Computed values

Formula, Space group, Case, Theory, Surface formation energy [J/m2]
Ti₃InN, #221, (111) surface, DFT (r2SCAN), 1.87
CrSi2-type TaGe₂, -, (0001) surface, DFT (PBEsol), 2.00